| Compound | System | Theory | Remark | Energetically favored charge state with the Fermi level at the top of the valence band of amorphous Si<sub>3</sub>N<sub>4</sub> [e] | Equilibrium charge state at E<sub>F</sub> = E<sub>C</sub> in a-Si<sub>3</sub>N<sub>4</sub> [e] |
|---|---|---|---|---|---|
| V_O near the SiO<sub>2</sub>/Si<sub>3</sub>N<sub>4</sub> interface | distance to interface 2 = 0.4 Å, in a-Si<sub>3</sub>N<sub>4</sub>, Si coordination number 2 | HISS | one site in one model; shallow levels aren't counted | 2 | 0.00 |